At the r²SCAN+D4 level, AlSe [R3m, No. 160] shows a theoretical E_g of 1.57 eV.